Simulation summary

HISS predicts that Sc$_2$Te (I4/mmm) (biaxial ε$_∥$ = +3%, (001) plane) has a calculated band gap of 0.00 eV.
hybrid DFT (HSE06) gives ZrPtCoAl (F$\bar{4}$3m) (remark: not the ground state) a calculated band gap of 0.00 eV.